First-principles data

* Ag-Cu-Al compound Ag₂CuAl₂ (space group Immm), neutral Cu vacancy, 35-atom cell, μi = μi(pure element): PBE (remark: doubtful) formation energy 0.4 eV
* tetragonal perovskite lead titanate, neutral Ti vacancy, 30-atom cell, μi = μi(pure element): PBEsol formation energy 13.2 eV
* Mo-Ir compound MoIr₃ (space group Pm-3m), neutral Ir vacancy, 32-atom simulation cell, Ir-rich chemical potentials: PBEsol formation energy 2.9 eV
* Bi₂O₂Se (bismuth oxyselenide) (space group I4/mmm), neutral antisite Se on the Bi sublattice, 25-atom cell, μi = μi(pure element): PBE formation energy 2.8 eV
* NbSi2 (space group P3212), neutral Si-on-Nb antisite, 27-atom cell, Nb-rich: LAK (remark: doubtful: it includes the strain energy of another functional's geometry) formation energy 5.7 eV
* AlGa₂P₃ (aluminum gallium phosphide) (space group I-4m2), neutral P vacancy (next to 4 Ga), 30-atom cell, μi = μi(pure element): SevenNet-0 (machine-learned potential) formation energy 2.6 eV
* orthorhombic platinum silicide (space group Pnma), neutral native Si interstitial, 32-atom simulation cell, Pt-rich chemical potentials: PBE formation energy 6.0 eV
* Ta5NbN6 (space group Cm), neutral Ta vacancy (site 2 of 4), 24-atom cell, from the pure elements: LDA (remark: doubtful: it includes the strain energy of another functional's geometry) formation energy 5.1 eV
* ordered Mg₀.₅Hg₀.₅S (space group P-4m2), neutral native Mg interstitial, 32-atom cell, μi = μi(pure element): PBE formation energy 0.3 eV
* rocksalt lead telluride (space group Fm-3m), neutral Te vacancy, 32-atom simulation cell, Te-rich chemical potentials: PBE (remark: doubtful: it includes the strain energy of another functional's geometry) formation energy 2.0 eV
* Al₂NP (space group R3m), neutral interstitial H, 28-atom cell, μi = μi(pure element): PET-OMat-S (machine-learned potential) formation energy 0.5 eV
* ordered CdS₀.₄Se₀.₂Te₀.₄ (space group Cm), neutral S vacancy (site 1 of 2), 30-atom cell, μi = μi(pure element): PBE (remark: doubtful: it includes the strain energy of another functional's geometry) formation energy 2.4 eV
* Ti-Mo-Ni compound Ti₂MoNi (space group Fm-3m), neutral antisite Ti on the Ni sublattice, 32-atom cell, μi = μi(pure element): PBEsol formation energy 1.2 eV
* ordered Hf₀.₅Zr₀.₅N (space group P-1), neutral interstitial H, 32-atom cell, μi = μi(pure element): rev-vdW-DF2 (remark: doubtful: it includes the strain energy of another functional's geometry) formation energy 1.2 eV
* TaWMo₅P₇ (tantalum tungsten molybdenum phosphide) (space group P3m1), neutral Mo vacancy (site 3 of 5), 42-atom cell, μi = μi(pure element): PBE formation energy 2.2 eV
* alpha-GeTe (space group R3m), neutral Ge-on-Te antisite, under +1% of biaxial strain in the (0001) plane, 32-atom cell, Te-rich: LAK (remark: doubtful: it includes the strain energy of another functional's geometry) formation energy 0.9 eV
* InAlO₃ (indium aluminum oxide) (space group R3c), neutral interstitial F, 40-atom cell, μi = μi(pure element): PBE formation energy 2.2 eV
* covellite CuS (space group P63/mmc), neutral S vacancy (5-fold site), 36-atom cell, Cu-rich: LDA (remark: doubtful: it includes the strain energy of another functional's geometry) formation energy 3.3 eV
* Li-Y-Bi compound Li₃YBi₂ (space group P-3m1), neutral Li vacancy (14-fold site), 36-atom cell, μi = μi(pure element): PBE formation energy 0.8 eV
* Na₅ReO₆ (sodium rhenium oxide) (space group C2/m), neutral Na vacancy (site 2 of 3), 36-atom cell, μi = μi(pure element): PBEsol formation energy 3.7 eV
* ordered Sn₀.₁Si₀.₉ (space group Cm), neutral antisite Sn on the Si sublattice (site 1 of 9), 30-atom simulation cell, Si-rich chemical potentials: MACE-MPA-0 (machine-learned potential) formation energy -0.2 eV
* YSc₂InN₄ (yttrium scandium indium nitride) (space group C2/m), neutral antisite Sc on the Y sublattice, 32-atom cell, μi = μi(pure element): PBE formation energy -0.4 eV
* ordered Hf₀.₂₅Zr₀.₅Ti₀.₂₅O₂ (space group Pm), neutral antisite Ti on the Zr sublattice (4-fold site), 24-atom cell, μi = μi(pure element): PBEsol (remark: doubtful: it includes the strain energy of another functional's geometry) formation energy 1.5 eV
* WSSe, neutral W vacancy in a sheet, 36-atom cell, μi = μi(pure element): r2SCAN (remark: doubtful: it includes the strain energy of another functional's geometry) formation energy 6.1 eV
* CdTe (space group P3m1), neutral Cd-on-Te antisite, 36-atom cell, Cd-rich: PBE (remark: doubtful) formation energy 1.9 eV
* Mo4SeTe7 (space group Pm), neutral Mo vacancy (site 1 of 4), 24-atom cell, from the pure elements: r2SCAN (remark: doubtful: it includes the strain energy of another functional's geometry) formation energy 3.2 eV
* GeBiTe₂ (space group R-3m), neutral Bi vacancy, 28-atom cell, μi = μi(pure element): PET-OMat-S (machine-learned potential) formation energy -0.8 eV
* AsSbSe3 (space group Pnma), neutral As vacancy, 40-atom cell, from the pure elements: LDA (remark: doubtful: it includes the strain energy of another functional's geometry) formation energy 2.4 eV
* Ba₃ZrRu₂O₉ (barium zirconium ruthenium oxide) (space group P6₃/mmc), neutral O vacancy (next to 2 Ru), 30-atom cell, μi = μi(pure element): MACE-MPA-0 (machine-learned potential) formation energy 3.5 eV
* TaWSSe₃ (space group P3m1), neutral antisite Ta on the W sublattice, 24-atom cell, μi = μi(pure element): PET-OMAD-S (machine-learned potential) (remark: doubtful: it includes the strain energy of another functional's geometry) formation energy -1.1 eV
* C49-titanium disilicide, neutral Ti vacancy, 30-atom simulation cell, Ti-rich chemical potentials: MACE-MPA-0 (machine-learned potential) formation energy 3.2 eV
* HfZr5N6 (space group P2/m), neutral N vacancy (site 2 of 4), 24-atom cell, from the pure elements: MACE-MPA-0 (machine-learned potential) formation energy 3.2 eV